Compound  Symmetry  Method  Result
tetragonal LaCu4Si3  P4/mmm  r2SCAN  ρ 6.28 g/cm³; energy relative to the most stable decomposition products 69 meV/atom; E_coh 4.55 eV atom⁻¹; density of states at the Fermi level 0.35 per eV per atom
CuZrTiS4  Imma  PBEsol  ρ 4.29 g/cm³; density of states at the Fermi level 0.52 per eV per atom